{"formula": "MoC", "sg": "P-6m2", "case": "dissolved Ag, rich limits set by the pure elements or spontaneous vacancies, ignoring other compounds", "xc": "RPBE on r2SCAN geometries", "remark": "the same calculation in r2SCAN missed its lab check", "equilibrium activation energy of diffusion by Mo vacancies, from its most stable site (Mo-rich) [eV]": 7.99, "equilibrium activation energy of diffusion by Mo vacancies, from its most stable site (C-rich) [eV]": 7.63}
{"formula": "Mo₃Al", "sg": "No. 223", "case": "Sb dissolved, Δμi ≤ 0 and vacancy E_f ≥ 0 as the only bounds on the rich limits, no limits from other compounds", "xc": "optB86b-vdW on r2SCAN geometries", "remark": "the same calculation in r2SCAN missed its lab check; this route is in doubt", "equilibrium activation energy of diffusion by Mo vacancies, from its most stable site (Mo-rich) [eV]": 7.33, "equilibrium activation energy of diffusion by Mo vacancies, from its most stable site (Al-rich) [eV]": 5.81}
{"formula": "Mo₃Si", "sg": "No. 223", "case": "Ta dissolved, Δμi ≤ 0 and vacancy E_f ≥ 0 as the only bounds on the rich limits, no limits from other compounds", "xc": "PBEsol on r2SCAN geometries", "remark": "the same calculation in r2SCAN missed its lab check; this route is in doubt", "equilibrium activation energy of diffusion by Mo vacancies, from its most stable site (Mo-rich) [eV]": 5.57, "equilibrium activation energy of diffusion by Mo vacancies, from its most stable site (Si-rich) [eV]": 5.07}
{"formula": "MoN", "sg": "No. 62", "case": "Li dissolved, Δμi ≤ 0 and vacancy E_f ≥ 0 as the only bounds on the rich limits, no limits from other compounds", "xc": "RPBE on r2SCAN geometries", "remark": "the same calculation in r2SCAN missed its lab check; the perfect host can distort, which makes this less sure; this route is in doubt", "equilibrium activation energy of diffusion by Mo vacancies, from its most stable site (Mo-rich) [eV]": 2.98, "equilibrium activation energy of diffusion by Mo vacancies, from its most stable site (N-rich) [eV]": 2.54}
{"formula": "MoSi₂", "sg": "No. 139", "case": "Nb dissolved, Δμi ≤ 0 and vacancy E_f ≥ 0 as the only bounds on the rich limits, no limits from other compounds", "xc": "RPBE on r2SCAN geometries", "remark": "the same calculation in r2SCAN missed its lab check; may not be converged with the cell's size; this route is in doubt", "equilibrium activation energy of diffusion by Mo vacancies, from its most stable site (Mo-rich) [eV]": 9.42, "equilibrium activation energy of diffusion by Mo vacancies, from its most stable site (Si-rich) [eV]": 8.03}
{"formula": "MoP", "sg": "No. 187", "case": "Zn dissolved, Δμi ≤ 0 and vacancy E_f ≥ 0 as the only bounds on the rich limits, no limits from other compounds", "xc": "optB86b-vdW on r2SCAN geometries", "remark": "the same calculation in r2SCAN missed its lab check; this route is in doubt", "equilibrium activation energy of diffusion by Mo vacancies, from its most stable site (Mo-rich) [eV]": 7.87, "equilibrium activation energy of diffusion by Mo vacancies, from its most stable site (P-rich) [eV]": 4.45}
{"formula": "Mo₂C", "sg": "No. 60", "case": "Ge dissolved, Δμi ≤ 0 and vacancy E_f ≥ 0 as the only bounds on the rich limits, no limits from other compounds", "xc": "PBEsol on r2SCAN geometries", "remark": "the same calculation in r2SCAN missed its lab check", "equilibrium activation energy of diffusion by Mo vacancies, from its most stable site (Mo-rich) [eV]": 5.36, "equilibrium activation energy of diffusion by Mo vacancies, from its most stable site (C-rich) [eV]": 5.06}